First-principles data

[revTPSS] tolbachite (CuCl2) [C2/m] (remark: it relaxed far from the starting structure; in its own antiferromagnetic order): magnetic moment per atom = 0.00 μ_B/atom
[rVV10] tetragonal CsO2 [I4/mmm]: ΔEf = -1.04 eV atom⁻¹ [lab value: formation enthalpy -68.4 kcal/mol (298 K)]